Calculated properties

| formula | symmetry | case | theory | remark | result | experiment |
|---|---|---|---|---|---|---|
| Rh | - | [111] axis strained uniaxially by +2.4% | DFT (r2SCAN) | - | unit-cell edge length a 3.819 Å; calculated density 12.28 g/cm^3; mean nearest-neighbour distance 2.675 Å; shortest bond length from Rh to its first coordination sphere 2.675 Å; longest Rh–X distance (X = first-shell neighbor) 2.726 Å; mean strain normal to the load axis -0.453 % | unstrained Rh (cF4, Fm-3m): a = 3.804 Å; unstrained Rh (fcc, Fm-3m): density 12.45 g/cm³ |
| La1 Lu1 Sc2 Se6 | No. 156 | [1-100] axis strained uniaxially by -1.5% | DFT (PBEsol) | - | unit-cell edge length a 4.371 Å; unit-cell parameter c 14.67 Å; calculated density 5.901 g/cm^3; mean nearest-neighbour distance 2.748 Å; shortest bond length from La to its first coordination sphere 2.850 Å; longest La–X distance (X = first-shell neighbor) 3.358 Å | - |
| Mg6 O8 Ti1 | No. 225 | - | hybrid DFT (HSE06) | - | unit-cell edge length a 8.418 Å; calculated density 3.581 g/cm^3; mean nearest-neighbour distance 2.031 Å | - |
| Fe2 Pt2 V1 | No. 12 | [010] axis strained uniaxially by -2% | DFT (PBEsol) | doubtful | unit-cell edge length a 8.399 Å; lattice constant b 3.654 Å; unit-cell parameter c 5.977 Å; calculated density 14.02 g/cm^3; mean nearest-neighbour distance 2.602 Å; shortest bond length from Fe to its first coordination sphere 2.607 Å | - |
| Al1 Ni3 Pd3 Ti5 | No. 44 | under 12 GPa | DFT (r2SCAN) | - | unit-cell edge length a 4.015 Å; lattice constant b 11.80 Å; unit-cell parameter c 6.754 Å; calculated density 7.904 g/cm^3; mean nearest-neighbour distance 2.530 Å; shortest bond length from Al to its first coordination sphere 2.469 Å | - |
| Mn1 Pt7 | No. 139 | [001] axis strained uniaxially by +1.5% | DFT (PBEsol) | doubtful: the k-mesh, or the interpolation on it, may be too coarse | unit-cell edge length a 5.502 Å; unit-cell parameter c 7.860 Å; mean nearest-neighbour distance 2.751 Å; shortest bond length from Mn to its first coordination sphere 2.751 Å; longest Mn–X distance (X = first-shell neighbor) 2.765 Å | - |
| Co1 Ge1 Ta1 | No. 62 | - | DFT (PBE) | - | unit-cell edge length a 6.315 Å; lattice constant b 3.754 Å; unit-cell parameter c 7.147 Å | - |
| Ag4 Co3 Cu1 | No. 10 | under biaxial strain of +1.5% in the (001) plane | DFT (PBEsol) | - | unit-cell edge length a 4.805 Å; lattice constant b 2.689 Å; unit-cell parameter c 8.711 Å; calculated density 9.932 g/cm^3; mean nearest-neighbour distance 2.569 Å; shortest bond length from Co to its first coordination sphere 2.452 Å | - |
| C1 Sr3 | No. 67 | - | DFT (r2SCAN) | - | unit-cell edge length a 6.845 Å; lattice constant b 21.81 Å; unit-cell parameter c 3.966 Å; calculated density 3.083 g/cm^3; mean nearest-neighbour distance 2.932 Å; shortest bond length from Sr to its first coordination sphere 2.604 Å | - |
| Co1 Fe3 Pt4 | No. 123 | - | DFT (PBEsol) | - | unit-cell edge length a 2.675 Å; unit-cell parameter c 14.85 Å; calculated density 15.73 g/cm^3; mean nearest-neighbour distance 2.644 Å | - |
| In1 N6 Sc5 | No. 123 | - | DFT (r2SCAN) | - | unit-cell edge length a 3.205 Å; unit-cell parameter c 13.65 Å; calculated density 5.016 g/cm^3; mean nearest-neighbour distance 2.244 Å; shortest bond length from N to its first coordination sphere 2.220 Å; longest N–X distance (X = first-shell neighbor) 2.360 Å | - |
| Lu1 O4 Ta1 | No. 36 | [001] axis strained uniaxially by +3% | DFT (r2SCAN) | - | unit-cell edge length a 3.801 Å; lattice constant b 15.18 Å; unit-cell parameter c 5.521 Å; calculated density 8.755 g/cm^3; mean nearest-neighbour distance 2.001 Å; shortest bond length from Ta to its first coordination sphere 1.860 Å | unstrained Lu1 O4 Ta1 (phase not stated): density 9.75 g/cm³ |